Simulation summary

According to r2SCAN, pyrite-type ZnSe2 (space group Pa-3) has a density of 5.91 g/cm³, an energy above competing phases of 135 meV/atom and a cohesive energy of 2.61 eV/atom.